Simulation summary

| Crystal | Symmetry | System | Functional | Remark | Result |
|---|---|---|---|---|---|
| Si(100)-p(2×2) (clean, buckled dimers) | - | I atom (bonded to Ti) of intact adsorbed TiI4, coverage 0.85 per nm² | r2SCAN ΔSCF on r2SCAN+rVV10 geometries | its lab check passed, but had no case like this; at best metastable, as a reacted form is lower; a charge-transfer final state, so the main line may lie higher | BE(I 3d5/2) relative to E_vac of the surface prior to adsorption (single-line experimental calibration) 624.18 eV |
| α-quartz SiO₂ | - | Ge–C complex (Ge_Si–C_Si), in its lowest form at each charge | DFT (r2SCAN) | not checked against measurements | V_rel (q = 0) -24.8 Å3; formation energy sensitivity to equibiaxial tensile strain in the (001) plane for the defect with charge 0, ∂E_form/∂ε 99 meV/%; minimum ∂E_form/∂ε over orientations, uniaxial tension along [100] with lateral relaxation, charge state 0 7 meV/%; strain derivative of the defect formation energy for uniaxial stress along [100] (tensile strain positive), charge state 0, maximum over defect orientations 65 meV/% |
| glassy AlOF | - | ligand transfer F* + Si(CH3)3(NMe2) → NMe2* + SiF(CH3)3, which hands NMe2 to a top Al atom (originally bonded to 4 F and 2 O), 1.39 nm² cell | r2SCAN+rVV10 | one site of one small amorphous model; the starting site has a lower form | difference in zero-point energy between the transition state and the adsorbed state (TS minus adsorbed) -0.03 eV; zero-point correction to the apparent activation barrier, measured from the separated reactants -0.03 eV; zero-point energy contribution to the adsorption energy prior to reaction 0 eV; ΔE_ZPE for the reaction, from isolated reactants to isolated products 0.00 eV |
| Ni2Si | Pnma | B migration by the interstitial mechanism | DFT (r2SCAN) | not checked against measurements; reaching this path from the most stable site may cost more | migration energy E_m along [010] excluding zero-point energy 0.52 eV; zero-point-corrected activation energy for migration in the [010] direction 0.49 eV |
| interstitial H in amorphous In-Si-Zn oxide (In:Si:Zn = 3:1:2) | - | - | hybrid DFT (HSE06) | a learned potential made the glass; the activation energy is too high, to judge by measurements on In-Ga-Zn oxides | standard deviation over samples of the long-range migration barrier from the deepest site, charge +1 0.12 eV |
| Ta_S point defect in suspended monolayer 2H-MoS₂ | - | - | r2SCAN+rVV10 with spin–orbit coupling | such values missed their lab check | (+1/0) donor level above the valence band 0.97 eV; (+1/0) donor level below the conduction band 0.76 eV; defect level ε(+1/0) with respect to the vacuum level -5.15 eV; (0/-1) acceptor level above the valence band 1.91 eV; (0/-1) acceptor level below the conduction band -0.18 eV; defect level ε(0/-1) with respect to the vacuum level -4.22 eV |
| gallium on the hafnium site near the interface of a-HfO₂ on a-InGaZn₄O₇ | - | 0.4 Å into the amorphous HfO2 from interface 2, at a site bonded to 7 O | hybrid DFT (HSE06) | one site in one model; a metastable level; this method missed its lab check; includes rebonding | ε_vert(0→-1) − E_VBM(a-InGaZn₄O₇) 2.78 eV; E_relax after vertical transition (0 → -1) 1.66 eV; ΔQ = (Σ m_i ΔR_i²)^½ between charge states 0 and -1 9.4 amu^½ Å |
| hafnium on the gallium site near the interface of a-HfO₂ on a-InGa₃Zn₂O₈ | - | 1.3 Å into the amorphous InGa3Zn2O8 from interface 1, at a site bonded to 5 O | HISS | one site in one model; shallow levels aren't counted; includes a wider rearrangement of the stack | stable charge q between the valence and conduction band edges of a-InGa₃Zn₂O₈ 1 e |
| interstitial hydrogen near the Al₂O₃/Ge(001) heterointerface | - | 0.9 Å into the amorphous Al2O3 from interface 1, the upper (001) face of Ge against Al2O3, bonded to 1 O at charge +1, bonded to 1 O at charge -1 | DFT (r2SCAN) | one site in one model; includes a wider rearrangement of the stack; the H stays a proton, with its electrons on the stack's own atoms; the same calculation in HSE06 missed its lab check | +1/-1 trap level above the germanium valence band edge 0.18 eV |
| Cl-covered Ge(001)-2×1 | - | reaction AsH3(g) + Cl* → AsH2* + HCl(g) (exchange with a surface group; the two bonds swap partners) at a surface Sn atom next to Ge, 2.56 nm² cell | transition-state theory on ωB97M-V//r2SCAN+rVV10 with a CCSD(T) cluster correction | not checked against measurements | log10 of the reaction rate per free site in s⁻¹ from the gas at 1 Torr and 300 °C -4.1; log10 of the reaction rate per free site in s⁻¹ from the gas at 1 Torr and 400 °C -3.2; log10 of the reaction rate per free site in s⁻¹ from the gas at 1 Torr and 500 °C -2.5; log10 k (s⁻¹) for barrier crossing from the adsorbed state, 300 °C 4.5; log10 k (s⁻¹) for barrier crossing from the adsorbed state, 400 °C 5.6 |
| m-ZrO₂(001), clean surface | - | etch step COF2(g) → COF (on 1 O and 1 Zr) + F (on 2 Zr), with the surface's Zr-O and Zr-O formed, and Zr-O parted (COF2 breaking its C-F bond), 1.07 nm² cell | RPBE//r2SCAN+rVV10 | not checked against measurements; the surface is metastable, as it has a lower form | adsorption energy of the reactant in the initial state, negative when bound 0.14 eV; reaction energy ΔE_r from the isolated reactants to the product -2.27 eV |
| MgF₂(110) | - | reaction Mg(Me2amd)2* → Mg vacancy + Mg(Me2amd)2(g) (Me2amd = N,N'-dimethylacetamidinate) at a top Mg atom (originally bonded to 5 F), 1.58 nm² cell | rev-vdW-DF2//r2SCAN+rVV10 | not checked against measurements; a state may be metastable; crowded by its periodic images | etch product desorption energy 3.38 eV |
| amorphous Ga-Zn oxide (Ga:Zn = 1:2) | - | O atom (bonded to 2 Ga and 1 Zn; 3.06 Å from the defect) (the lower in shift of 2 such) at interstitial H (charge +1; as a hydroxyl; nearest metals Zn at 2.4 Å, Zn at 2.5 Å, Ga at 2.6 Å, Zn at 2.7 Å and Ga at 3.4 Å) | DFT (r2SCAN) | not checked against measurements; a learned potential made the glass; includes a lasting rearrangement of the glass; without the cell's charged background, about 0.2 eV higher per unit of positive charge; with the core hole its sign may differ | O 1s binding energy shift without final-state effects, relative to the O average in the defect-free film 0.03 eV; ΔE_B(O 1s, initial state) with respect to the same site in the defect-free cell -0.03 eV |
| reaction 20 Mo(s) + MoCp2Cl2(g) → MoCl2(s) + 10 Mo2C(s) + 5 H2(g) | - | - | r2SCAN+rVV10//rev-vdW-DF2 | this method missed its lab check, putting depositions too far uphill | electronic energy change of the reaction, ΔE -6.67 eV; reaction free energy at 200 °C with each gas at 1 bar -10.02 eV; reaction free energy at 300 °C with each gas at 1 bar -10.44 eV; reaction free energy at 400 °C with each gas at 1 bar -10.88 eV |
| amorphous In-Ga-Zn oxide (In:Ga:Zn = 2:3:1) | - | Zn atom (bonded to 4 O; 3.73 Å from the defect) at interstitial H (charge -1; as a hydroxyl; nearest metals Zn at 2.4 Å, Ga at 2.6 Å, In at 2.7 Å, In at 2.8 Å and Ga at 3.0 Å) | DFT (r2SCAN) | such values missed their lab check; a learned potential made the glass; it may ionize in a larger cell; metals trap two of the electrons, and in HSE06 such forms are almost never as stable as charge +1 | C_Q (e²qQ/h) of ⁶⁷Zn 21.5 MHz; EFG asymmetry parameter η 0.52 |
| Si₂CN₄ | Aea2 | Ti atom occupying a C lattice site | r2SCAN with HSE06 band edges | such peaks were too low in GaN; this method missed its lab check on levels | E_em (radiative e⁻ capture, initial charge +1) 3.07 eV |
| (2×1)-reconstructed Ge(100) surface with each dimer capped by one OH and one H and all OH on the same side of the row | - | band of the Hf-N stretch of N bonded to two C and Hf (mixed with the rock of CH3 bonded to N; symmetric N-C stretch of CH3 bonded to N; 2 modes per cell) at the reacting site after the step O-H* + Hf(NMe2)4 → O-Hf(NMe2)3* + HNMe2, 1.3 nm² cell | r2SCAN+rVV10 | the product may have lower forms | average interatomic distance in the bonds that stretch 2.046 Å; bond-parallel Cartesian force constant k_∥ between the two bonded atoms 17.3 eV/Å²; participation of the named motion in the band 47 % |
| GaN | - | Mn–Mg complex (Mn_Ga–Mg_Ga), charge -1, spin 2, about Cs symmetry, nucleus: Mn with 4 N at 1.89 to 2.02 Å, part of the defect and with the most spin | DD-PBE0 on HSE06 geometries | - | atomic spin population (Voronoi partitioning) 3.757 electrons |
| Mg_Si in C54-TiSi₂(131) (Si/Ti termination, site depth 0.5 Å) | - | axes a < b < c | r2SCAN+rVV10 on rescaled rev-vdW-DF2 geometries | the same calculation in rev-vdW-DF2 missed its lab check on pure metals | E_f(Mg_Si) with respect to solid Mg and Si 0.42 eV; solute segregation energy (zero at the corresponding site 4.6 Å deep, negative where this site is more stable) -1.17 eV |
| WC | P6̄m2 | bound N–vacancy pair, with the vacancy on the C site,, N next to 6 W and 2 C | DFT (r2SCAN) | not checked against measurements | interstitial N–vacancy binding energy without zero-point correction (positive = attractive) 7.58 eV; vacancy trapping energy of interstitial nitrogen with zero-point correction (positive when trapping is favorable) 7.64 eV |
| SiC | P63mc | S on C's site at the threading edge (a-type) dislocation, 4H polytype, Burgers vector 1/3⟨11-20⟩, line along [0001], glide plane (1-100), lowest core structure found, one defect per 10.1 Å of line | DFT (r2SCAN) | - | nearest-neighbour distance of S in the bulk, charge state +2 2.19 Å; net charge on the sulfur atom from Löwdin population analysis, for the bulk defect with total charge +2 0.00 e |
| bromellite (BeO) | - | B atom occupying a Be lattice site, net spin 1 μB at charge -2 and 0 μB at charge -3, in a metastable form at charge -2 | hybrid DFT (HSE06) | one charge is never the lowest (negative U); one vibration describes it poorly; such barriers missed their lab check, and real ones can be far lower | classical barrier to electron trapping by the defect in charge state -2, from configuration-coordinate curves 0.41 eV; activation barrier for capture of an electron at charge -2, Marcus model 0.06 eV |
| Si₂H₆* on Si-terminated IrSi(011) (b < a < c) at a preadsorbed Si coverage of 7.6 nm⁻² | - | 1.57 nm² cell | optB88-vdW//rev-vdW-DF2 | the same calculation in rev-vdW-DF2 missed its lab check on clean surfaces; an adsorbed state may be short-lived; it may split as it lands; it binds differently on the clean surface | adsorption energy penalty vs. the clean surface (positive = weaker binding) -0.04 eV |
| InGaZnO₄ | P2/m | Zn–W complex (Zn_Ga–W_In), Ga and Zn ordered in rows, charge +1, spin 1/2, on the In site with 6 O at a mean 2.19 Å, about C1 symmetry, nucleus: O with 1 W at 2.03 Å, 1 Zn at 2.04 Å and 2 In at 2.21 to 2.24 Å, 2.03 Å from the atom with the most spin | hybrid DFT (HSE06) | - | smallest-magnitude principal value of the ¹⁷O hyperfine tensor 2.00 MHz; oxygen-17 hyperfine interaction tensor eigenvalue with the middle absolute value 3.00 MHz; ¹⁷O HFC principal value A_ii (greatest in magnitude) -12.4 MHz; core spin-polarisation contribution to A_iso(¹⁷O) 2.08 MHz |
| PtAl2 | Fm-3m | Sn migration by the vacancy mechanism, on Al's site, paired with a vacancy of Al | RPBE on r2SCAN geometries | the same calculation in r2SCAN missed its lab check | diffusion activation energy at constant vacancy concentration 0.71 eV |
| the reaction Mo(CH2CHCH2)Cp(CO)2* → MoCp(CO)2* + CH2CHCH2* on Mo(110) precovered with 4.6 NH per nm² | - | 1.75 nm² cell | harmonic transition-state theory on rev-vdW-DF2 | this method missed its lab check on clean surfaces' barriers; the barrier may be too high, as the path starts above the reactants' lowest state; the saddle has no imaginary mode on a rigid slab; may be too fast, as any rise to the separated fragments isn't counted | decadic logarithm of the forward rate coefficient in s⁻¹ at 200 °C 6.9; decadic logarithm of the forward rate coefficient in s⁻¹ at 300 °C 7.9; decadic logarithm of the forward rate coefficient in s⁻¹ at 400 °C 8.6; log10 of the reactive sticking probability at 300 °C, assuming no blocking by the layer 0.0 |
| AlN(0001), with NH2 on three in four of the top Al atoms and NH3 on the rest | - | surface N atom (bonded to 2 H and Al, and to Al of the adsorbate; accepting an H bond from N, donating 2 H bonds to N; 0.1 Å above the adsorbate-free surface's top heavy atom) beside intact adsorbed AlEt3, coverage 1.00 per nm² | r2SCAN ΔSCF on r2SCAN+rVV10 geometries | its lab check passed, but had no case like this; the slab has an unscreened polarization field | final-state (screening) contribution to the N 1s binding energy shift from the substrate line 0.59 eV |
| pre-reactive complex for the oxidative addition reaction MoBr₄ + CH₃OH → MoH(CH₃O)Br₄ in the gas phase | - | triplet | ωB97M-V//ωB97X-D3(BJ) | not checked against measurements | 298 K enthalpy referenced to the isolated reactants -73.1 kJ mol⁻¹ |
| alpha-Al2O3 | R-3c | C on O's site next to La on Al's site, charge -1, spin 1/2, about C1 symmetry, nucleus: C with 3 Al at 1.89 to 1.96 Å and 1 La at 2.32 Å, part of the defect and with the most spin | hybrid DFT (HSE06) | - | isotropic ¹³C hyperfine coupling constant 41.2 MHz; dipolar ¹³C hyperfine coupling constant T (A∥ = a_iso + 2T) 65.1 MHz; atomic spin population (Voronoi partitioning) 0.739 electrons; site-projected net spin of s character (PAW sphere) 0.018 electrons; site-projected net spin of p character (PAW sphere) 0.365 electrons |
| polar orthorhombic Hf₀.₇₅Zr₀.₂₅O₂ (space group 29) with cation-site Ga at 12.5% and compensating O vacancies on 3.12% of the O sublattice | - | stress-free, one quasi-random Hf21Zr7Ga4O62 cell, single domain, axis 1 the long one and 3 along the polarization as counted from fluorite | hybrid DFT (HSE06) | not checked against measurements; the polar phase is strongly distorted | piezoelectric charge constant d33 -2.1 pm/V; piezoelectric charge constant d31 -4.9 pm/V; piezoelectric charge constant d32 -1.7 pm/V; piezoelectric charge constant d15 -4.2 pm/V; piezoelectric charge constant d24 6.2 pm/V; thin-film piezoelectric coefficient d33,f along c, substrate-clamped -3.63 pm/V |
| surface-bound Al(CH₂CHCH₂)I on aluminum-terminated Ni₂Al₃(101̄1) | - | - | rev-vdW-DF2 | some starts fell apart, so it may be short-lived | adsorbate net charge from Bader charge analysis -1.63 e; ΔΦ_ads at an area of 1.21 nm² per adsorbate 0.32 eV; highest adsorbate normal-mode frequency (harmonic approximation) 3015 cm^-1 |
| aqueous conversion of [Cd(C6H5O7)(OH)(H2O)]²⁻ (roughly trigonal bipyramidal, singlet, ligand bound by 1 alcohol OH and 2 carboxyl O, protonated at coordinated alcohol O) to [Cd(C6H5O7)(OH)(H2O)2]²⁻ (trigonal bipyramidal, singlet, ligand bound by 1 alcohol OH and 1 carboxyl O, protonated at coordinated alcohol O) | - | balanced by liquid water; ligand, in any protonation state: citrate | r2SCAN-D4/SMD//B3LYP-D4 with no outer waters | not checked against measurements | standard ΔG at 25 °C 15.5 kJ mol⁻¹ |